First-principles data

Within DFT (r2SCAN), ordered CuGa0.5Al0.5Se2 [Aem2] is found to have a configurational energy (I-42m ordering taken as zero) of 27.07 meV/atom.

CrAgTe4 [P2/m] was studied in DFT-PBEsol, where its volume equals 26.1 A^3/atom.

Within DFT-PBEsol, Mn2Cu2N [P4/mmm] is found to have a frequency of the lowest Γ-point optical mode (negative values denote imaginary frequencies) of 115.5 cm-1.

Nb2P3 [Cmcm] was studied in PET-MAD-S 1.6 (machine-learned potential), where its formation energy per atom equals -0.61 eV/atom.

Within DFT-PBEsol, Hf2Pt3Cu3 [Pmmm] (at 4.5 GPa) is found to have a DOS near E_F (about ±0.2 eV) of 0.701 states/eV per atom.

Within DFT (r2SCAN), HfTaMn2 [I41/amd] is found to have a DOS near E_F (about ±0.4 eV) of 0.725 states/eV per atom, a spin polarization near the Fermi level of -44.61 % and a largest atomic spin magnetic moment of 0.470 μB.

TiIrCoCu [F-43m] was studied in DFT (LDA), where its DOS near E_F (about ±0.2 eV) equals 1.321 states/eV per atom, its mean Fermi velocity ⟨v_F⟩ equals 2.034 10⁵ m/s, its spin polarization near the Fermi level equals -13.77 % and its largest atomic spin magnetic moment equals 0.187 μB.

Within PET-OMat-S (machine-learned potential), TiVWCo9 [R3m] is found to have an elastic stiffness coefficient c44 of 104.4 GPa, a Poisson's ratio (Hill) of 0.261, a polycrystalline longitudinal sound velocity of 6.113 km s⁻¹, a v_t (polycrystal) of 3.478 km s⁻¹ and an elastic-constant Debye temperature T_D of 513.0 K.